Computed values

With HSE06 (relaxed in HSE06), we obtain for a water molecule taken up intact or as two OH groups by amorphous InGaZnO4 formed by cooling at 3 kelvin per picosecond (at a site beside a void where it rests at charge 0 as two hydroxyls, with O bonded to Ga at 1.92 Å, Zn at 1.96 Å, and O bonded to Ga at 1.92 Å, Zn at 2.06 Å, In at 2.28 Å) (remark: a learned potential made the glass; not checked against measurements, and a related check on crystals missed; one site in one model) an energy as two hydroxyls less that as the whole molecule of -0.87 eV.